Ba₄CaMo₃O₁₂ in Immm, #71 was studied in r²SCAN+U, where its cell volume per atom equals 14.2 Å³/atom. Within r²SCAN+rVV10, FrAuNpSe₃ in Cmcm, #63 is found to have a cell volume per atom of 30.2 Å³/atom. Within DFT-HSE06, dellaite (Ca₆Si₃O₁₁(OH)₂) is found to have a calculated minimum vertical gap between the valence and conduction bands of 6.35 eV and a calculated E_gap with SO coupling of 6.35 eV. Y2NiAg3 in Pmm2 was studied in DFT-r2SCAN, where its ε2^inter(3 eV) equals 6.9 and its ε2^inter(5 eV) equals 4.4. Within DFT-r2SCAN, K₃Ag₄F₁₂ in Im-3, #204 is found to have a net magnetic moment μ of 0.00 Bohr magnetons per atom. La₂Cu₃AuAl₄ in P-4m2, #115 was studied in DFT-r2SCAN, where its C_abs/V of a small sphere in water (400–700 nm) equals 22 μm²/μm³ and its C_abs/V of a small sphere in water (700–1350 nm) equals 6.2 μm²/μm³. Within DFT-HSE06, MgPTe₃ in C2/m, #12 is found to have a calculated bandgap energy of 1.48 eV. Mg₁₄ZnBi in Amm2, #38 was studied in DFT-r2SCAN, where its DOS at EF equals 0.37 per eV per atom. RbKAl₂Si₂ in P4mm, #99 was studied in DFT-HSE06, where its calculated bandgap energy equals 0.00 eV. Ba2PtGa3 in Fmmm was studied in DFT-r2SCAN, where its ε2^inter(0.5 eV) equals 63, its ε2^inter(0.75 eV) equals 29, its ε2^inter(1 eV) equals 23, its ε2^inter(1.25 eV) equals 23, its ε2^inter(1.5 eV) equals 21 and its ε2^inter(2 eV) equals 9.5. BiICl₄ in C2/c, #15 was studied in DFT-r2SCAN, where its r²SCAN bandgap excluding SOC equals 2.51 eV. Within DFT-r2SCAN, Rb₃SrNp₂O₉ in P-3m1, #164 is found to have a cell volume per atom of 16.9 Å³/atom. Within DFT-r2SCAN, Zr₃C₂S in P6₃/mmc, #194 is found to have a shear elastic modulus of 131 GPa, a Young's modulus of 319 GPa, a lateral contraction ratio ν of 0.22, a mass per unit volume of 6.19 g/cm³, a B of 187 GPa and a universal anisotropy index (5G_V/GR + KV/KR − 6) of 0.02. perovskite rubidium cobalt fluoride was studied in r²SCAN+U, where its net magnetic moment μ equals 0.00 Bohr magnetons per atom. Tl₂WOCl₅ in I4mm, #107 was studied in r²SCAN+U+rVV10 shifted to the HSE06 gap, where its calculated energy difference ΔE (absorption onset minus band gap) equals 0.36 eV, its lowest photon energy with direct absorption coefficient α_dir ≥ 10 μm⁻¹ equals 3.62 eV, its absorption coefficient at 589 nm from direct transitions equals 0.00 per μm and its maximum theoretical PV efficiency for a 0.5-micrometer-thick absorber (direct absorption only) equals 5.8 %. Sr₂SiSe₄ in Pnma, #62 was studied in r²SCAN+rVV10, where its occupation n_3p per Si atom equals 2.3, its occupation n_4p per Se atom equals 5.0 and its Se 4p-band center vs. VBM (occupied states) equals -1.49 eV.